Computed values

r²SCAN run on amorphous InGaZnO4 quenched at 270 K/ps, Zn atom (neighbours O at 1.89, 2.06, 2.17 and 2.19 Å; nearest metal Zn at 2.96 Å; 4.45 Å from the defect) at an O vacancy (charge +1; the missing O was bonded to 3 In and 1 Ga; nearest metals In at 1.5 Å, In at 2.1 Å, In at 2.4 Å, Ga at 2.8 Å and In at 3.6 Å) (remark: a learned potential made the glass; this form is never the stable one in HSE06) finished: net s spin on the atom (in its PAW sphere) = 0.004 electrons, net p spin on the atom (in its PAW sphere) = 0.002 electrons, net d spin on the atom (in its PAW sphere) = 0.001 electrons